Simulation summary

- amorphous GaZnO_x (Ga/Zn = 1/2), O atom (bonded to 4 Zn; 3.11 Å from the defect) at an O vacancy holding one H (charge +1; as H on metal; the missing O was bonded to 4 Zn; nearest metals Zn at 1.7 Å, Zn at 2.0 Å, Zn at 2.2 Å, Zn at 2.7 Å and Zn at 3.2 Å): r2SCAN meta-GGA (remark: such values missed their lab check; a learned potential made the glass) quadrupole coupling C_Q of ¹⁷O -2.31 MHz, field-gradient asymmetry η 0.79
- all-amorphous HfO2-on-InGaZn4O7 stack, O atom (bonded to 2 Zn at 1.92 to 1.97 Å and 2 In at 2.13 to 2.35 Å; 5.0 Å from the defect's centre; 2.9 Å into the amorphous InGaZn4O7 from the interface) at an O vacancy (charge 0; 0.6 Å into the amorphous InGaZn4O7 from the interface) in a stack: PBEsol ΔSCF on HSE06 geometries (remark: atoms' shifts narrowly missed their lab check; one small model of the interface) core-level O 1s binding-energy shift (relative to the mean line inside the amorphous InGaZn4O7 without the defect) -0.42 eV, initial-state part of the O 1s shift (relative to the mean line inside the amorphous InGaZn4O7 without the defect) -0.39 eV, final-state (screening) part of the O 1s shift (relative to the mean line inside the amorphous InGaZn4O7 without the defect) -0.03 eV
- saddle point for N migration into the Pt(111) surface, weakest-bound N_ads of 5 per cell (10.6 atoms nm⁻²), between its minimum-energy sites on the surface and in the first 2.15 Å below, coadsorbates staying on the surface: rev-vdW-DF2 vibrational frequency of N in the fixed host (lower of two modes across the path) 579 cm⁻¹, vibrational frequency of N in the fixed host (higher of two modes across the path) 748 cm⁻¹
- amorphous In-Ga-Zn oxide (In:Ga:Zn = 2:1:1), nearest metal to an H on metal at interstitial H (charge -1): r2SCAN meta-GGA (remark: such values missed their lab check, which had only other elements; a learned potential made the glass; some sites aren't minima in HSE06; some sites include a lasting rearrangement of the glass; most sites probably have a lower form) size of the quadrupole coupling C_Q of ¹¹⁵In (mean over 14 sites where that is In) 239 MHz, size of the quadrupole coupling C_Q of ¹¹⁵In (lowest of 14 sites where that is In) 122 MHz, size of the quadrupole coupling C_Q of ¹¹⁵In (highest of 14 sites where that is In) 398 MHz, scatter (1σ) of the size of the quadrupole coupling C_Q of ¹¹⁵In (over 14 sites where that is In) 82 MHz, size of the quadrupole coupling C_Q of ¹¹⁵In (mean over the 10 sites where it's bonded to 5 O and 1 H) 238 MHz
- non-crystalline In–Ga–Zn oxide with [In]:[Ga]:[Zn] = 2:1:3, Zn atom (bonded to 5 O; 2.06 Å from the defect) at an O vacancy (charge +2; the missing O was bonded to 1 In and 3 Zn; nearest metals Zn at 1.9 Å, Zn at 2.1 Å, In at 2.5 Å, Zn at 2.6 Å and Zn at 3.1 Å): LAK on r2SCAN geometries (remark: such values missed their lab check; a learned potential made the glass) quadrupole coupling C_Q of ⁶⁷Zn 11.8 MHz
- second reaction intermediate of aqueous-phase cleavage of SiH(SiH3)2-SiH3, a silicon cluster model, at the Si-Si bond by the OH⁻ anion, 6 further explicit waters, etchant at 1 mol/L, associative path; at this point: with the bond broken and a new group on the center: B3LYP-D4/C-PCM Si-Si distance (bond to the leaving group) 4.182 Å, Si-O distance (new bond) 1.670 Å, angle between the new bond and the bond to the leaving group 43 degrees
- Al2SbAs [P-4m2], Y-for-Al substitution, atomically ordered alloy: DD-RSH-CAM only stable charge 0.00 e
- gaseous Mg(vinyl)2, name: divinylmagnesium: binary-encounter-Bethe (BEB) theory on Hartree-Fock orbitals with an ωB97M-V threshold (remark: this method missed its lab check) peak total electron-impact ionization cross section 13.3 Å²
- amorphous In-Zn oxide (In:Zn = 2:1), O atom (bonded to 4 In; 3.34 Å from the defect) at interstitial H (charge -1; as a hydroxyl; nearest metals In at 2.2 Å, In at 2.5 Å, Zn at 2.5 Å, In at 2.9 Å and Zn at 3.2 Å): HSE06 on r2SCAN geometries (remark: such values missed their lab check; a learned potential made the glass; it may ionize in a larger cell; metals trap two of the electrons, and in HSE06 such forms are almost never as stable as charge +1) quadrupole coupling C_Q of ¹⁷O 1.65 MHz
- NbOI2-type monolayer of TaOFCl (F above, Cl below), structure relaxed starting from a polar configuration: PBEsol with spin-orbit coupling (remark: not checked against measurements; it has no polar well) valence band maximum relative to the vacuum above (at 0.92 of the way from X to S) -5.999 eV, conduction band minimum relative to the vacuum above (at 0.92 of the way from Γ to Y) -5.575 eV
- α-gallium nitride, Ag-for-Ga substitution, charge -1, spin 1/2, about C3v symmetry, nucleus: Ga with 4 N at 1.95 to 1.96 Å, 7.3 Å from the atom with the most spin: HSE06 hybrid DFT (remark: the isotropic part lacks core polarization) principal ⁶⁹Ga hyperfine value (smallest in size) 8.56 MHz, principal ⁶⁹Ga hyperfine value (middle in size) 8.56 MHz, principal ⁶⁹Ga hyperfine value (largest in size) 11.2 MHz
- the gas-phase protolysis In(CH3)3 + CH3CH2OH → In(CH3CH2O)(CH3)2 + CH4: transition-state theory with Eckart tunneling on ωB97M-V//ωB97X-D3(BJ) (remark: this method missed its lab check on rates) log10 of the reaction probability per collision (100 °C, high-pressure limit) -9.9, log10 of the reaction probability per collision (200 °C, high-pressure limit) -9.1, log10 of the reaction probability per collision (300 °C, high-pressure limit) -8.5, log10 of the reaction probability per collision (400 °C, high-pressure limit) -8.1
- amorphous GaZnO_x (Ga/Zn = 2/1), Ga atom (with a share of the trapped electrons; neighbours O at 1.85, 1.85 and 1.89 Å; nearest metal Ga at 2.38 Å; 4.75 Å from the defect) at interstitial H (charge -1; as a hydroxyl; nearest metals Ga at 2.4 Å, Zn at 2.5 Å, Ga at 2.7 Å, Zn at 2.8 Å and Ga at 2.9 Å): LAK ΔSCF on r2SCAN geometries (remark: not checked against measurements; a learned potential made the glass; metals trap two of the electrons; includes a lasting rearrangement of the glass; without the cell's charged background, about 0.2 eV higher per unit of positive charge) core-level Ga 2p binding-energy shift (relative to its element's mean in the defect-free film) -0.55 eV
- (CH3)3CNH2* → (CH3)3CNH* + H* on Mo(110) precovered with 3.6 PF3/nm², 1.12 nm² of surface per periodic cell: r2SCAN+rVV10//rev-vdW-DF2 (remark: the same calculation in rev-vdW-DF2 missed its lab check on clean surfaces' barriers; any barrier to entering the layer is left out) energy of the transition state relative to the gas-phase reactant -1.01 eV
- Ni(acac)2 adsorbed on Ni/Si-terminated NiSi(111) precovered with 3.9 I per nm², 1.54 nm² cell, acac: acetylacetonate: optB88-vdW//rev-vdW-DF2 (remark: the same calculation in rev-vdW-DF2 missed its lab check on clean surfaces; it binds differently on the clean surface) change in adsorption energy from the clean surface (positive if weaker) 0.44 eV
- SiGe (F-43m) with V on 1.56% of the Ge sites (3.7×10²⁰ cm⁻³), ordered alloy, periodic array of neutral dopants, at the undoped r2SCAN lattice, no spin-orbit coupling: LAK on r2SCAN geometries (remark: the same calculation in HSE06 missed its lab check) computed change in the band gap on doping (between the host-like band edges) 0.046 eV
- tetragonal (P42/nmc) HfO2 with Al on 9.38% of the cation sites and P on 9.38% of the cation sites, stress-free, one quasi-random Hf26Al3P3O64 cell: r2SCAN+rVV10 (remark: this method missed its lab check; the tetragonal cell is distorted, and is tetragonal only on average; the cell is held, and may deform if free; linear only in small fields) mean static permittivity (at fixed strain) 30.6, lowest principal static permittivity (at fixed strain) 22.2, middle principal static permittivity (at fixed strain) 24.5, highest principal static permittivity (at fixed strain) 45.0
- zinc-blende gallium arsenide, Sn-for-Ga substitution paired with a N-for-As substitution, charge 0, spin 1/2, about C3v symmetry, nucleus: Ga with 4 As at 2.45 to 2.47 Å, 5.95 Å from the atom with the most spin, mean of 3 alike: DD-PBE0 on HSE06 geometries (remark: a mean over unlike nuclei or directions; the isotropic part lacks core polarization) isotropic ⁶⁹Ga hyperfine coupling a 39.5 MHz, axial ⁶⁹Ga hyperfine coupling b (A∥ = a + 2b) 1.07 MHz
- amorphous InGaZnO4, Zn atom (bonded to 5 O; 2.72 Å from the defect) at an O vacancy holding one H (charge -1; as H on metal; the missing O was bonded to 2 In and 1 Zn; nearest metals In at 1.8 Å, In at 1.9 Å, Zn at 2.2 Å, Ga at 2.8 Å and Ga at 3.0 Å): r2SCAN meta-GGA (remark: not checked against measurements; a learned potential made the glass; the structure isn't a minimum in HSE06; it may ionize in a larger cell; metals trap two of the electrons, and in HSE06 such forms are almost never as stable as charge +1; without the cell's charged background, about 0.2 eV higher per unit of positive charge; with the core hole its sign may differ) initial-state Zn 1s binding-energy shift (relative to its element's mean in the defect-free film) 0.01 eV, initial-state Zn 1s binding-energy shift (relative to the same atom without the defect) -0.04 eV
- interstitial O near SiO2 on the (0001) and (000-1) faces of 4H-SiC, SiO2/4H-SiC interface 2 (C face, (000-1)), 4.9 Å into the 4H-SiC, bonded to 1 C and 2 Si for q = +2, to 3 Si for q = -2: HISS (remark: one site in one model; the same calculation in HSE06 missed its lab check) transition level above valence band of 4H-SiC (+1/0) 0.56 eV, transition level above valence band of 4H-SiC (0/-2) 3.19 eV
- the gas-phase reaction MoCp2 + SiH(OSiH3)3 → MoH(Si(OSiH3)3)Cp2, second reactant: a molecular model of a hydride; surface modeled: silica: ωB97M-V//ωB97X-D3(BJ) (remark: not checked against measurements) activation enthalpy at 298 K (from separated reactants, triplet path) 17.8 kJ/mol
- Sn at the Σ7 (0001) twist grain boundary in hcp Ru, solute at the most compressed Ru site of the GB, 1 atom per 1.33 nm²: r2SCAN meta-GGA (remark: this method missed its lab check) segregation energy from a substitutional site in bulk Ru (negative if bound) -0.04 eV
- amorphous In-Ga oxide (In:Ga = 2:1), O atom (neighbours Ga at 1.86 Å (which has 4 O), Ga at 1.88 Å (4 O), In at 2.08 Å (5 O); 1.87 Å from the defect) at an O vacancy (charge +2; the missing O was bonded to 3 In and 1 Ga; nearest metals Ga at 2.1 Å, In at 2.4 Å, In at 2.6 Å, Ga at 3.2 Å and In at 3.3 Å), 1 eV broadening, energy scale calibrated to ZnO's measured peak: LAK with a full core hole on r2SCAN geometries (remark: not checked against measurements; a learned potential made the glass) peak cross-section of the O K-edge absorption (1st of 2 peaks) 1.21 Mb, peak cross-section of the O K-edge absorption (2nd of 2 peaks) 0.49 Mb
- lone Au adatom on stepped Co(0001) at the B step (triangular microfacet): transition-state theory on RPBE (remark: the same calculation in r2SCAN+rVV10 missed its lab check on barriers) rate per path of descending the step by a hop (25 °C) 1.6e+07 s⁻¹, rate per path of descending the step by a hop (100 °C) 1.4e+08 s⁻¹, rate per path of descending the step by a hop (250 °C) 1.7e+09 s⁻¹, rate per path of descending the step by a hop (400 °C) 6.9e+09 s⁻¹
- O-doped 2H-MoTe2 (P63/mmc, 6.25% of Te sites substituted, 1.6×10²¹ cm⁻³), bulk layered structure, periodically repeated neutral impurities, r2SCAN+rVV10 lattice of the pure host, spin-orbit coupling not included: TASK on r2SCAN+rVV10 geometries (remark: the same calculation in HSE06 missed its lab check; other states lie between the host-like edges) computed change in the band gap on doping (between the host-like band edges) -0.250 eV
- CF2 adsorbed on Br-terminated Si(100)-(2×1) with one Br per dimer atom, not dissociated, surface concentration 0.85E14 cm-2: ωB97M-V//r2SCAN+rVV10 (remark: not checked against measurements; at best metastable, as a reacted form is lower in r2SCAN+rVV10) adsorption energy (negative if bound) -0.14 eV
- titanium aluminide [P4/mmm], L1_0 structure, (001) plane stretched equally in both in-plane directions, free to relax along its normal: r2SCAN meta-GGA (remark: run without spin, though a magnetic state lies lower at the highest stress) volume change (at 0.8% biaxial strain) 0.8 %, volume change (at 2% biaxial strain) 2.0 %, volume change (at 4% biaxial strain) 3.4 %, volume change (at 6% biaxial strain) 4.6 %
- As-doped wurtzite Al0.67Sc0.33N (4.17% anion substitution), σ = 0, Al32Sc16N46As2 SQS (one configuration), homogeneous P reversal, wurtzite → h-BN-like → inverted wurtzite: r2SCAN+rVV10 (remark: this method missed its lab check; real films switch at far lower fields) intrinsic coercive field from the path's steepest slope (forward) 29.4 MV/cm, intrinsic coercive field from the path's steepest slope (backward) 31.0 MV/cm
- near-interfacial O vacancy in the Al2O3/In0.5Ga0.5As(001) heterostructure (As-terminated substrate), 1.3 Å into the amorphous Al2O3 from interface 2, the lower As-terminated (001) face of In0.5Ga0.5As against Al2O3, at a site bonded to 3 Al: HISS (remark: one site in one model; includes a wider rearrangement of the stack; not converged with the cell's size; a lower structure may be missing; the same calculation in HSE06 missed its lab check) transition level above valence band of In0.5Ga0.5As (+2/0) 0.54 eV
- one additional Co atom in an amorphous SiO2 network carrying one OH group per six Si atoms, charge +3 e, most stable site in each amorphous cell, cell-averaged: r2SCAN meta-GGA (remark: the glass is a bond-switching model; charge or spin leaves the guest in some cells) Bader charge of Co 1.64 e, net spin moment 4 μB
- HZO [Pc], O vacancy paired with a W-for-Hf substitution, polar orthorhombic phase, Hf and Zr in alternate (001) planes, charge +3, spin 1/2, on the O site with 2 Hf and 2 Zr at a mean 2.19 Å, about C1 symmetry, nucleus: Zr with 7 O at 2.03 to 2.32 Å, 3.4 Å from the atom with the most spin: HSE06 hybrid DFT (remark: hardly checked against measurements for such a metal; the isotropic part is numerically unsure by about 3 MHz; the isotropic part lacks core polarization) principal ⁹¹Zr hyperfine value (smallest in size) -22.9 MHz, principal ⁹¹Zr hyperfine value (middle in size) -24.1 MHz, principal ⁹¹Zr hyperfine value (largest in size) -28.0 MHz
- monoclinic hafnia, N-for-O substitution paired with a La-for-Hf substitution, charge -1, spin 1/2, on the O site with 4 Hf at a mean 2.20 Å, about C1 symmetry, nucleus: Hf with 6 O at 2.04 to 2.29 Å and 1 N at 2.22 Å, 2.22 Å from the atom with the most spin: HSE06 hybrid DFT (remark: this charge is never the stable one) net spin on the atom (in its Voronoi cell) -0.004 electrons, net d spin on the atom (in its PAW sphere) -0.006 electrons